TaIrSn (P-4m2) by r2SCAN -> density 13.63 g/cm³, cohesive energy 6.61 eV/atom, states at Fermi level 0.016 per eV per atom
Y<sub>6</sub>Al<sub>2</sub>O (Fm-3m) by r2SCAN -> density 4.57 g/cm³, energy above competing phases 77 meV/atom, cohesive energy 4.72 eV/atom, states at Fermi level 0.67 per eV per atom